| compound | symmetry | system | functional | remark | result |
|---|---|---|---|---|---|
| (010)-oriented ordered Ga0.8Al0.2As surface | Cm | t_film = 8.0 Å | HSE06@PBE | - | electron affinity 3.78 eV |
| CsI | - | (001) film, thickness ≈ 8 Å, K substituted for the outermost Cs | PBE | - | theoretical Eg (direct) 3.755 eV |
| (110)-oriented B2 RhAl surface | - | t_film = 4.2 Å | PBE | - | electron work function 4.78 eV |
| Li4SrN2 | I41/amd | - | WC | - | ΔEf -0.65 eV atom⁻¹ |
| MgPb3O4 | P4mm | - | rev-vdW-DF2 | - | cell parameter a 4.016 angstrom; unit cell dimension c 9.286 angstrom |
| NiMoP2 | P63/mmc | - | PBE+rVV10L | - | electronic DOS in a window of about ±0.4 eV centered on the Fermi energy 0.345 states/eV per atom |
| SnSiO4 | Cmmm | (010) surface, 6.4 Å film | HSE06@PBE | - | electron affinity 5.52 eV |
| HfZr2S6 | P-3m1 | - | PET-MAD-S 1.6 (machine-learned potential) | - | cell volume per atom 19.4 Å³ per atom |
| BaSrTiSnO6 | F-43m | - | PBEsol | - | theoretical max. energy gap near EF 3.200 eV; theoretical energy of the lowest unoccupied state relative to the highest occupied state 3.200 eV |
| Ga3AsSb2 | I-4m2 | Se replacing As (Se(As)), site fraction 1/5 | r2SCAN | - | substitution energy E_sub 0.31 eV |
| Ge3SSeTe | - | In replacing Ge (In(Ge)) (next to 3 Se) in a sheet, site fraction 1/12 | r2SCAN | doubtful | electron work function 5.79 eV |
| Ta3NbN4O4 | Cm | neutral O vacancy (site 4 of 4), 36-atom cell, from the pure elements | r2SCAN | - | formation energy E_f 6.08 eV |
| (001)-oriented B33 ZrNi surface | - | t_film = 8.0 Å | PBE | - | electronic DOS in a window of about ±0.2 eV centered on the Fermi energy 0.965 states/eV per atom |
| rock salt YAs | - | Ge replacing As (Ge(As)), site fraction 1/16 | PBEsol | - | electronic DOS in a window of about ±0.4 eV centered on the Fermi energy 0.221 states/eV per atom |
| CuAlCr4S8 | F-43m | neutral vacant S site (Va(S)) (next to 1 Al and 3 Cr), calculated in a cell of 28 atoms | PBE | - | net spin magnetic moment per cell 24 μ_B; largest atomic spin magnetic moment 2.811 μ_B |
| InAs | - | (110) film, about 9 Å thick, with Sb for the outermost As | PBEsol | - | electron affinity 3.85 eV |